First-principles data

Q: What does PBE give for Cs₂NiPd₂Se₄ (Fmmm)?
A: The average bond length from Pd to its 4 closest atoms is 2.492 Å.

Task: estimate the PBE result for Na₄PdPtAs₄ (C2/m).
Answer: average bond length from Pd to its 4 closest atoms 2.541 Å and average bond length from Pt to its 4 closest atoms 2.533 Å